Calculated properties

PET-MAD-S 1.6+D3(BJ) (machine-learned potential) predicts that triclinic B2TeSeS2 in P-1, No. 2 has an atomic volume of 25 Å3/atom.

r²SCAN predicts that the (100) surface of MgHgS2 in Pna21 (7.1 Å film) has an electron affinity χ of 4.1 eV.

HISS predicts that neutral Au on the In site (13-fold site) in trigonal In2Ag3AuNi6 in P3m1, No. 156 (supercell of 36 atoms) has an average DOS within approximately ±0.4 eV of the Fermi level of 0.418 states/eV per atom.

BEEF-vdW gives a neutral C vacancy in trigonal W3V2CN4 in P3m1, No. 156 (40-site supercell, all Δμ = 0 relative to the elemental phases) (remark: doubtful: it includes the strain energy of another functional's geometry) an E_form of 2.2 eV.

HSE predicts that the trigonal Sn2AuCo3 (10-10) surface in P-3m1, No. 164 (3.7 Å thin film) has a spin polarisation in the vicinity of the Fermi level of 42.09 % and a maximum local spin moment of 2.246 μ_B.

PET-MAD-S 1.6 (machine-learned potential) gives a neutral Fr vacancy in Fr2HgF6 in Fm-3m (36-atom cell, from the pure elements) an E_form of 7.6 eV.

r²SCAN predicts that tetragonal GaInAg2Te4 in I-42m, No. 121 has an E_form of -0.3 eV atom⁻¹.

r²SCAN gives Ti substituting for Co in C15 Co2Nb (1 in every 16 substituted) a lattice constant a of 6.721 Å, an average nearest-neighbor distance at the 6-coordinate dopant site of 2.374 Å and a ΔV_atom/V_atom of 2.234 %.

r²SCAN predicts that a neutral Au vacancy in Hf5Fe2Au in I4/mcm (32-atom cell) has an average displacement of first-nearest-neighbor atoms away from the defect site of -0.004 Å and a displacement d_max of the most displaced host atom of 0.107 Å.

r²SCAN predicts that La substituting for Y in orthorhombic TaYN2 in Pnma, No. 62 (1 in every 8 substituted) has a ΔE_sub of 1.1 eV.

GGA-PBEsol gives a slab model of the (110) surface of VTlCs2F6 (ca. 13 Å thick, outermost fluorine exchanged for bromine) a net magnetic moment μ of 0.2 μ_B/atom.

optB86b-vdW predicts that Ag substituting for Ni (12-fold site) in TiNi5Si in P4/mmm (1 in 20) (remark: doubtful: it includes the strain energy of another functional's geometry) has a ΔE_sub of 1.7 eV.

MACE-MPA-0 (machine-learned potential) predicts that the orthorhombic Pt3Co (110) surface in Pmmm, No. 47 (6.6 Å thin film) has a surface energy of 1.7 J/m².

HSEsol gives a (10-10) film of Mn2Ge (about 14 Å thick) a calculated bandgap energy of 0.0 eV.

PET-MAD-S 1.6 (machine-learned potential) predicts that tetragonal CuNb2 in I4/mcm, No. 140 has an E_form of 0.1 eV atom⁻¹.

r²SCAN predicts that Hf substituting for Zr in rhombohedral TaZr3Ca4N8 in R-3m, No. 166 (1 in every 6 substituted) (remark: doubtful) has a ΔE_sub of -0.2 eV.